crystal & symmetry & functional & energy above the hull (EAH) [meV atom⁻¹] & cohesive energy [eV atom⁻¹] & mass density [g/cc] \\
\hline
ZrV2Se4 & #8 & DFT (r2SCAN) & 0.0 & 4.87 & 5.71 \\